Computed values

Within HSE06, interstitial C near the polar-face SiO2/4H-SiC interfaces, model 3 (a-SiO2 on 4H-SiC(0001), Si face, interface 1, 1.3 Å into the SiO2, neighbours 1 O, 1 Si at q = +2, 1 O, 2 Si at q = -2) (remark: one site in one model; shallow levels aren't counted; includes a wider rearrangement of the stack) is found to have a stable charge with the Fermi level at the VBM of 4H-SiC of 1 e and a stable charge with the Fermi level at the CBM of 4H-SiC of -1 e.